HSEsol gives CuPdSr2As2(11-20) (P-6m2, No. 187) (6.3 Å film) (remark: doubtful: it includes the strain energy of another functional's geometry) a specific surface energy of 1.07 J/m^2.

r²SCAN-L gives a substitutional Zr impurity at the Nb site in Nb3CaBa4O12 (Im-3m, No. 229) (1 in 6) a near-Fermi-level density of states (DOS, window half-width ≈ 0.4 eV) of 0.191 states/eV per atom.

DFT (r2SCAN) predicts that Zr6HfSc (Amm2, No. 38) has a near-Fermi-level density of states (DOS, window half-width ≈ 0.4 eV) of 0.867 states/eV per atom.

DFT (LDA) predicts that a neutral Cd-on-Zr antisite in ZrCd (P4/nmm) (36-atom cell) has a near-Fermi-level density of states (DOS, window half-width ≈ 0.4 eV) of 0.739 states/eV per atom.

DFT (r2SCAN) gives CdZnSe2 (Pmn21) a mean atomic volume of 25.5 Å3/atom.

PBEsol+DMFT predicts that Ti2PtAl3 (P63/mmc) has a largest screened d-shell local moment in the paramagnetic phase of 0.452 μB, a max. d-shell μ_inst of 1.690 μB and a quasiparticle mass enhancement factor m*/mb of 1.356.

mBEEF gives a neutral Y vacancy in Y2IrNi (Fm-3m) (32-atom cell, from the pure elements) (remark: doubtful: it includes the strain energy of another functional's geometry) an E_f of 3.31 eV.

optPBE-vdW predicts that Rh2CoFeAs4 (Cc, No. 9) (remark: doubtful: it includes the strain energy of another functional's geometry) has an alloy formation enthalpy from the Pmn21 parent compounds CoRhAs2 and FeRhAs2 of -5.249 meV/atom.

optB86b-vdW predicts that Cl substituting for S in Sn3Ge2S2Se8 (P-3m1) (1 in 6) (remark: doubtful: it includes the strain energy of another functional's geometry) has an energy of substitution of -0.39 eV.

HSEsol gives Cu5YLa4(110) (P4/mmm, No. 123) (10.0 Å film) (remark: doubtful: it includes the strain energy of another functional's geometry) a specific surface energy of 0.92 J/m^2.

LAK gives Cs4TeSeO8 (Cmmm, No. 65) a calculated band gap Eg of 0.94 eV.

SCAN predicts that Na3Li2SbO5 (Cm) (remark: doubtful: it includes the strain energy of another functional's geometry) has a formation energy of -1.86 eV/atom.

DFT-PBEsol predicts that SrTeH2F4 (P-1, No. 2) (remark: doubtful) has a me* of 0.54 m0.

DFT (r2SCAN) gives AlZn(100) (P4/nmm, No. 129) (7.0 Å film) a specific surface energy of 0.98 J/m^2.

HSE12 gives Al3Co4Ta(100) (I4/mmm, No. 139) (4.1 Å film) (remark: doubtful) a work function of 4.73 eV.

DFT-PBEsol gives SrNiO3 (Pnma) a mean atomic volume of 10.8 Å3/atom.